Simulation summary

Q: What does derived from DFT (r2SCAN) give for BaAu2SnS4 (space group Pban) (start: r²SCAN)?
A: The r²SCAN bandgap before the G₀W₀ correction is 1.91 eV.

Q: What does derived from DFT (r2SCAN) give for Ba2V3(BF4)F18 (space group R3) (start: r²SCAN)?
A: The r²SCAN bandgap before the G₀W₀ correction is 2.99 eV.

Q: What does derived from DFT (r2SCAN) give for fresnoite-type barium titanium germanate (space group P4bm)?
A: The r²SCAN bandgap before the G₀W₀ correction is 4.46 eV.

Q: What does derived from DFT (r2SCAN) give for Cu2MgGeTe4 (space group I-42m)?
A: The r²SCAN bandgap before the G₀W₀ correction is 0.37 eV.

Task: estimate the DFT (r2SCAN) result for FeMoO4 (iron(II) molybdate) (space group P2/c) (start: r²SCAN).
Answer: r²SCAN bandgap before the G₀W₀ correction 0.11 eV

Q: What does derived from DFT (r2SCAN) give for Ba2V3(PF6)F18 (space group R-3) (start: r²SCAN)?
A: The r²SCAN bandgap before the G₀W₀ correction is 3.50 eV.

Task: estimate the derived from DFT (r2SCAN) result for Pb3SnTe4 (space group P4/mmm).
Answer: r²SCAN bandgap before the G₀W₀ correction 0.53 eV

Q: What does DFT (r2SCAN) give for CuCr4VS8 (space group F-43m) (start: r²SCAN)?
A: The r²SCAN bandgap before the G₀W₀ correction is 0.59 eV.

Task: estimate the DFT (r2SCAN) result for Sr2FeTaO6 (space group P2_1/c).
Answer: r²SCAN bandgap before the G₀W₀ correction 1.88 eV

Task: estimate the derived from DFT (r2SCAN) result for Na4MgIn2TiS8 (space group C2/m).
Answer: r²SCAN bandgap before the G₀W₀ correction 1.33 eV

Q: What does derived from DFT (r2SCAN) give for Sr5V3O12F (space group P63/m)?
A: The r²SCAN bandgap before the G₀W₀ correction is 4.54 eV.

Q: What does DFT (r2SCAN) give for alpha-quartz-type ferric phosphate (start: r²SCAN)?
A: The r²SCAN bandgap before the G₀W₀ correction is 2.35 eV.

Q: What does derived from DFT (r2SCAN) give for Ag2CuAsO4 (space group P1)?
A: The r²SCAN bandgap before the G₀W₀ correction is 0.31 eV.

Q: What does derived from DFT (r2SCAN) give for Ba2V3MoO4F17 (space group P1) (start: r²SCAN)?
A: The r²SCAN bandgap before the G₀W₀ correction is 3.75 eV.

Q: What does derived from DFT (r2SCAN) give for Ba(VO)2F8·H2O (space group Fdd2) (start: r²SCAN)?
A: The r²SCAN bandgap before the G₀W₀ correction is 2.95 eV.

Q: What does derived from DFT (r2SCAN) give for K5TiVOF12 (space group Cm)?
A: The r²SCAN bandgap before the G₀W₀ correction is 1.78 eV.